Compound & Space group & Case & Method & Volume [Å³/atom] \\
\hline
In2PAs & I-42d & - & r2SCAN+D4 & 27 \\
In2Al2PAs3 & Cm & [010] axis strained uniaxially by -2.4% & PET-OMAD-S (machine-learned potential) & 24 \\
LiCu2CrF7 & C2/c & - & PBE+U & 12 \\
SnGe2O6 & C222 & - & SevenNet-0 (machine-learned potential) & 19 \\